Simulation summary

When Cu₂O:Zn ([Zn] = 10^19.6 cm⁻³, growth temperature 550 °C, anion share 1) is calculated with VASP (PBEsol) (remark: in holes, at the solubility limit), the log10 of the doping limit in cm⁻³ is 19.87. When WS₂:Nb ([Nb] = 10^20.45 cm⁻³, growth temperature 1100 °C, anion share 0.9) is calculated with VASP (PBEsol with hybrid band edges) (remark: in holes, at the solubility limit), the log10 of the doping limit in cm⁻³ is 20.57. We ran VASP (PBEsol) on Be-doped (10^19.55 cm⁻³) SiGe with x_Ge = 10% and a growth temperature of 850 °C (remark: in holes, at the solubility limit) and found that its log10 of the doping limit in cm⁻³ is 16.76. We ran our DFT code (r²SCAN) on BP:Be ([Be] = 10^19 cm⁻³, growth temperature 900 °C, anion share 0) (remark: in holes, at the solubility limit) and found that its log10 of the doping limit in cm⁻³ is 18.70. When aluminum-doped 4H-SiC with a doping concentration of 10^20.25 cm⁻³, annealed at 1250 °C after growth at 2200 °C, an anion share of 1 and a hydrogen pressure of 10^−3 bar is calculated with HSE06 defect energies in mass action (remark: hydrogen from H2 or its compound with the anion, whichever gives it the lower chemical potential; in holes, at the solubility limit), the log10 of the doping limit in cm⁻³ is 19.38. We ran VASP (PBEsol with hybrid band edges) on SnS, doped with 10^18.68 cm⁻³ Na, grown at 340 °C with anion share 1 (remark: in holes, at the solubility limit) and found that its log10 of the doping limit in cm⁻³ is 19.83. We ran VASP (PBEsol with hybrid band edges) on BAs doped to 10^20.35 cm⁻³ with beryllium, grown at 900 °C in 10^−1 bar of hydrogen with the anion chemical potential a fraction 0.5 of the way from the anion-poor to the anion-rich limit, and subsequently annealed at 700 °C (remark: in holes, at the solubility limit) and found that its log10 of the doping limit in cm⁻³ is 19.22. We ran our DFT code (r²SCAN) on ZnSe:Li ([Li] = 10^18 cm⁻³, growth temperature 1000 °C, anion share 1) (remark: in holes, at the solubility limit) and found that its log10 of the doping limit in cm⁻³ is 20.19. We ran our DFT code (r²SCAN) on 700 °C-grown SnSe + 30% SnS alloy (anion share 1, Ag dopant at 10^19.1 atoms/cm³) (remark: in holes, at the solubility limit) and found that its log10 of the doping limit in cm⁻³ is 20.46. When Si, doped with 10^16.95 cm⁻³ Zn and 10^16.56 cm⁻³ P, grown at 1100 °C is calculated with HSE (25% exact exchange in Si, 33% in Ge) defect energies with mass action (remark: in holes, at the solubility limit), the log10 of the doping limit in cm⁻³ is 4.899. We ran VASP (PBEsol) on MoTe2, doped with 10^19.8 cm⁻³ Zr, grown at 800 °C with anion share 0.76 (remark: in holes, at the solubility limit) and found that its log10 of the doping limit in cm⁻³ is 18.70. We ran our DFT code (r²SCAN) on 1% CdTe-alloyed ZnTe grown at T = 700 °C and anion share 0 with doping levels of 10^17.5 cm⁻³ (As) and 10^17.4 cm⁻³ (O) (remark: in holes, at the solubility limit) and found that its log10 of the doping limit in cm⁻³ is 19.99.